DFT results

We ran r²SCAN with HSE06 band edges on a rubidium-on-copper antisite in RbCu2VS4 in Ama2 (Wyckoff position 4a at (0, 0, 0.26), chemical potentials most favourable to the defect) and found that its formation energy with the Fermi level at midgap is 1.43 eV.

We ran r²SCAN on the (110) surface of BaN2 in C2/c (top layer N, then N) and found that its work function is 2.6 eV.